conversion of adsorbed CH$_{3}$NC(CH$_{3}$)NCH$_{2}$ and adsorbed oxygen into adsorbed CH$_{3}$NC(CH$_{3}$)NCH and adsorbed OH on Rh(111)
functional: r2SCAN+rVV10//rev-vdW-DF2
remark: the same calculation in rev-vdW-DF2 missed its lab check; the slab's lower magnetic state isn't used
activation energy E$_{a}$ (reference: reactants adsorbed separately): 1.54 eV

HCOOH* + O* → HCOO* + OH* over Ru(0001) at an O precoverage of 11.8 per nm², 1.02 nm² of surface per periodic cell
functional: rev-vdW-DF2
remark: this method missed its lab check on clean surfaces' barriers
activation energy E$_{a}$ (reference: reactants adsorbed separately): 0.65 eV
reverse barrier referenced to the products adsorbed separately: 0.76 eV
change in transition-state energy from the clean surface, with both energies relative to the gas: 1.60 eV